Compound & Symmetry & Case & Method & Calculated VBM–CBM gap [eV] & measured \\
\hline
ordered Hf0.5Ti0.5WO4 & Cmmm, orthorhombic & (010) facet, t_film = 3.4 Å & r2SCAN & 0.00 & - \\
gallium aluminum arsenide Ga2AlAs3 & I-4m2, tetragonal & (100) facet, t_film = 8.1 Å & PBE & 1.13 & - \\
ordered In0.8Ga0.2As0.4Sb0.6 & R3m, rhombohedral & (11-20) facet, t_film = 4.4 Å & r2SCAN & 1.45 & - \\
CuPt-ordered In0.5Ga0.5P & - & - & HSE06@PBE & 1.48 & band gap 1.8 eV (CuPt-ordered, 298 K, spontaneously ordered sample, approximate value) \\
potassium fluoride KF & Fm-3m, cubic & - & PBE+D4 & 6.11 & band gap 10.9 eV (rocksalt, 80 K, direct, Γ15(3/2)-Γ1 interband threshold, optical absorption) \\
tantalum nitride TaN & P63/mmc, hexagonal & (10-10) facet, t_film = 7.7 Å & r2SCAN+SOC & 0.00 & bulk TaN (ε, hexagonal B35): band gap 0 eV (a metal, no gap) \\
yttrium aluminum oxide YAlO3 & R-3c, rhombohedral & (11-20) facet, t_film = 10.5 Å & PBEsol & 4.11 & - \\
Ga3Se2S & - & sheet & HSE06@PBE & 3.08 & - \\